1. Ta2NbRu2Cu [P4mm, No. 99], (110) slab, 8.5 Å thin film: r2SCAN meta-GGA surface energy 2.25 J/m2
2. YWO4 [Cmmm, No. 65], neutral vacant oxygen site (3-fold site), supercell size: 24 atoms: r2SCAN meta-GGA (remark: doubtful: the result may have an error that comes from the set-up or the analysis) mean outward shift of the defect site's first shell of neighbours 0.345 Å
3. HfTa2MoC4 [C2/m, No. 12], (010) slab, 6.3 Å thin film: HSE12+SOC (remark: doubtful: it includes the strain energy of another functional's geometry) surface energy 3.42 J/m2
4. TaW7 [P4/mmm, No. 123], zirconium-for-tantalum substitution, site fraction 1/4: DFT (PBEsol) substitution energy 0.55 eV
5. pyrochlore Y2V2O7, lithium-for-vanadium substitution, site fraction 1/8: r2SCAN meta-GGA lattice constant a 10.01 Å, mean distance from the doped site to its 6 nearest neighbours 2.075 Å, change in volume per atom 0.310 %
6. CuFeSb, (11-20) film, about 8 Å thick, with Pd for the outermost Cu: HSE06 hybrid DFT net magnetic moment 1.01 μB/atom
7. WNiSi, thin film exposing the (001) face, approximately 10 Å thick, indexed in the ordered unit cell, with Ti on the outermost W sites: DFT (PBEsol) work function 4.15 eV
8. eldfellite (NaFeS2O8): GAM (remark: not the ground state) largest spin moment on one atom 4.075 μB